DFT results

DFT (PBEsol) gives a slab cut parallel to the (110) plane of MgPtIn (about 11 Å thick, with Ga for the outermost In) a DOS within ~0.2 eV of E_F of 0.481 states/eV per atom.
r2SCAN meta-GGA gives SnSi₈C (R3m) (remark: doubtful) a DOS within ~0.2 eV of E_F of 0.107 states/eV per atom.
DFT (PBEsol) predicts that the Sc₃AuGa₂(110) surface (P4/mmm) (7.2 Å film) (remark: doubtful) has a DOS within ~0.2 eV of E_F of 0.920 states/eV per atom.
DFT-LDA gives the Zr₃SiN(100) surface (Cmcm) (5.1 Å film) a DOS within ~0.2 eV of E_F of 0.799 states/eV per atom.
DFT-LDA predicts that the (010) surface of Nb8Ir (Fmmm) (9.7 Å film) has a DOS within ~0.2 eV of E_F of 1.049 states/eV per atom.
vdW-DF2 predicts that the (110) surface of Y3Zn2Si4 (C2/m) (11.3 Å film) has a DOS within ~0.2 eV of E_F of 0.471 states/eV per atom.
DFT (PBEsol) gives a slab cut parallel to the (010) plane of ZrRuIn (about 12 Å thick ({001} on the underlying tetragonal axes)) a DOS within ~0.2 eV of E_F of 0.822 states/eV per atom.
HSE06 hybrid DFT gives the (010) surface of AgCu5 (Cmmm) (21.9 Å film) (remark: doubtful) a DOS within ~0.2 eV of E_F of 0.192 states/eV per atom.